Computed values

Q: What does r2SCAN give for Mn3RhB in Pm-3m?
A: The formation energy per atom is -0.01 eV atom⁻¹.

Task: estimate the r2SCAN result for Ba2Y2S5 in P-1.
Answer: formation energy per atom -2.36 eV atom⁻¹

Task: estimate the r2SCAN result for Ca<sub>3</sub>NbO<sub>5</sub> in P2<sub>1</sub>/c.
Answer: formation energy per atom -3.09 eV atom⁻¹

Task: estimate the r2SCAN+rVV10 result for chalcopyrite InLiSe<sub>2</sub>.
Answer: formation energy per atom -1.03 eV atom⁻¹